Q: What does transition-state theory on optB88-vdW//r²SCAN+rVV10 give for the reaction O-H* + RuCp2 → O-Ru(C5H5)* + CpH (RuCp2 = bis(cyclopentadienyl)ruthenium) on dehydrated surface of amorphous SiO2 bearing strained, exposed Si centers and 1.4 free OH groups per square nanometer (1.45 nm² cell, gas at 10 Pa) (remark: not checked against measurements; one patch of a glass that a learned potential made; the slab has a lower form)?
A: The Arrhenius activation energy of desorption of the gaseous product (250 °C) is 1.43 eV and the log10 of the rate constant of desorption of the gaseous product in s⁻¹ (250 °C) is 4.7.

Q: What does transition-state theory on optB88-vdW//r²SCAN+rVV10 give for the reaction [C6H6N]* + MoO2Cl2 → Cl* + [C6H6N]MoO2Cl at a full inhibitor layer of aniline (bound by aniline + NH2* → C6H6N* + NH3; 3.8 per nm²) on monoclinic HfO2(001) (aminated, bridging NH2: 3.8 nm⁻², bridging OH: 3.8 nm⁻²) (1.06 nm² cell, gas at 10 Pa) (remark: not checked against measurements; the slab has a lower form; with estimated vibrations)?
A: The Arrhenius activation energy of desorption of the gaseous product (400 °C) is 0.94 eV and the log10 of the rate constant of desorption of the gaseous product in s⁻¹ (400 °C) is 11.8.